DFT results

When HgCdPb2Se4 in P3m1 is calculated with PET-MAD-S 1.6 (machine-learned potential), the atomic volume is 33.9 Å3/atom. We ran r2SCAN meta-GGA on Mg4Zn3O7 in R3m (-4.5% biaxial strain in the (11-20) plane) and found that its orientationally averaged effective hole mass (harmonic average) is 1.252 mₑ, its total energy per atom referenced to zero strain is 49.05 meV per atom and its mean in-plane normal stress in the tension-positive convention is -19.25 GPa. When B4NP2As in Pmm2 is calculated with r2SCAN+SOC, the E_form is -0.19 eV per atom. We ran DD-PBE0 on CaSrNI in P6_3mc and found that its computed E_g^dir is 3.362 eV. When PO2 in I4_1/amd is calculated with r2SCAN meta-GGA, the crystal density is 3.522 g/cm³, the average nearest-neighbour interatomic distance is 1.867 Å, the a is 3.700 Å, the unit-cell edge length c is 8.673 Å and the ⟨d_NN⟩ (P site, 6-fold coordination) is 1.872 Å. Measurements on PO2 (orthorhombic) find a density of 2.539 g/cm³ (293 K). We ran rSCAN on Al3Rh in P6_3/mmc and found that its atomic volume is 15.1 Å3/atom. When Hf3Ta2WN6 in P3m1 (-3% uniaxial strain along [11-20]) is calculated with r2SCAN meta-GGA, the reflectance R at λ = 589 nm is 37.24 %, the index of refraction n for 589 nm light is 2.957, the imaginary part of the refractive index at 589 nm is 1.786, the index of refraction n for 193 nm light is 2.572 and the imaginary part of the refractive index at 193 nm is 1.561. When NiAs-type BaO (biaxially strained by -3% in the (10-10) plane) is calculated with HSE06 hybrid DFT (remark: doubtful: two programs disagree under PBEsol), the orientationally averaged effective hole mass (harmonic average) is 0.894 mₑ. We ran r2SCAN0 on InLi2BS4 in Ama2 and found that its computed band gap E_g is 3.52 eV. When ScNa2SbSe2S2 in P2/m is calculated with DFT-LDA, the computed band gap E_g is 1.12 eV. We ran GGA-PBEsol on Al6CuNi3 in P3m1 (strained +0.75% in shear between [1-100] and [0001]) and found that its mean density of states in a window of roughly ±0.2 eV centred on E_F is 0.235 states/eV per atom, its total energy per atom referenced to zero strain is 0.220 meV per atom and its stress in shear is 0.679 GPa. When Al2Cr3TaC2 in P3m1 is calculated with GGA-PBEsol, the lowest zone-center optical phonon frequency (negative if imaginary) is 87.64 cm^-1. When Ni8Ir in I4/mmm is calculated with optB88-vdW, the mean density of states in a window of roughly ±0.2 eV centred on E_F is 1.549 states/eV per atom, the spin polarisation of the electronic states near the Fermi level is -58.30 % and the maximum spin magnetic moment on a single atom is 0.652 μB. When Ga2In2NAs3 in P3m1 is calculated with SevenNet-l3i5 (machine-learned potential), the elastic stiffness constant C11 is -223.8 GPa, the elastic stiffness constant C12 is 351.3 GPa, the elastic stiffness constant C13 is 42.11 GPa, the elastic stiffness constant C33 is 123.8 GPa and the elastic stiffness constant C44 is 12.03 GPa. We ran GGA-PBEsol on ZnHgSi2P4 in I-4 and found that its orientationally averaged effective hole mass (harmonic average) is 0.274 mₑ. We ran GGA-PBEsol on Mn2CaO5 in Pmmn (+1% uniaxial strain parallel to [001]) and found that its maximum spin magnetic moment on a single atom is 2.138 μB, its total energy per atom referenced to zero strain is 0.100 meV per atom and its uniaxial stress σ (positive in tension) is 0.363 GPa. When AgCu6 in R-3m is calculated with r2SCAN meta-GGA, the atomic volume is 12.4 Å3/atom. We ran mBJ on RhKSe2 in R-3m (+2% strain along the [0001] axis, no transverse cell relaxation) and found that its conduction-band effective mass is 0.45 mₑ. When PdTi2S6 in P-1 is calculated with SevenNet-0+D3(BJ) (machine-learned potential), the E_form is -1.05 eV per atom. We ran PBEsol+SOC on NpLi3O4 in Fmmm and found that its maximum spin magnetic moment on a single atom is 1.803 μB and its maximum absolute m_orb over all atomic sites is 1.488 μB. When anticotunnite Mg2Ge (biaxially strained by -1.6% in the (001) plane) is calculated with GGA-PBEsol, the atomic volume is 19.4 Å3/atom. We ran PBEsol+DMFT on CuCo3MoTa in R3m (remark: doubtful: the result may owe much to the strain of another method's geometry) and found that its largest persistent d-electron local moment in the paramagnet is 0.523 μB and its quasiparticle mass enhancement 1/Z is 1.639. We ran r2SCAN+D3(BJ) on C22H24Se4 in P-1 (remark: doubtful) and found that its conduction-band effective mass is 5.34 mₑ. We ran GGA-PBEsol on β-Sn in I4_1/amd (-1.2% uniaxial strain parallel to [001]) and found that its mean density of states in a window of roughly ±0.2 eV centred on E_F is 0.466 states/eV per atom, its Fermi velocity averaged over the Fermi surface is 13.03 10⁵ m/s, its total energy per atom referenced to zero strain is 0.663 meV per atom and its uniaxial stress σ (positive in tension) is -0.572 GPa. We ran vdW-DF on Cu2PtMn in P4/mmm (at 5 gigapascals) and found that its net spin moment is 1.15 μ_B/atom. When GaNiPtCu in P4/nmm is calculated with GGA-PBEsol, the mean density of states in a window of roughly ±0.2 eV centred on E_F is 0.415 states/eV per atom. We ran PET-MAD-S 1.6 (machine-learned potential) on WMoPb2O8 in I-4 and found that its shear modulus (VRH average) is 23.03 GPa, its isotropic Young's modulus in the Voigt–Reuss–Hill (VRH) scheme is 62.48 GPa, its elastic stiffness constant C11 is 107.3 GPa, its elastic stiffness constant C12 is 69.59 GPa, its elastic stiffness constant C13 is 52.86 GPa and its elastic stiffness constant C33 is 93.33 GPa. When Cu2Al2SiGeSe8 in C2 is calculated with SevenNet-0+D3(BJ) (machine-learned potential), the E_form is -0.49 eV per atom. When PtHf2Te6 in R-3 is calculated with rev-vdW-DF2, the computed band gap E_g is 0.00 eV. When In8NiSc2 in P4/mmm is calculated with DFT-LDA (remark: doubtful: it includes the strain energy of another functional's geometry), the E_form is -0.33 eV per atom. We ran DFT-LDA on VHf2S2Se4 in Cm and found that its mean density of states in a window of roughly ±0.2 eV centred on E_F is 0.501 states/eV per atom, its spin polarisation of the electronic states near the Fermi level is 79.97 % and its maximum spin magnetic moment on a single atom is 1.149 μB. We ran AM05 on BaCoO2H in P4/mmm and found that its E_form is -1.42 eV per atom.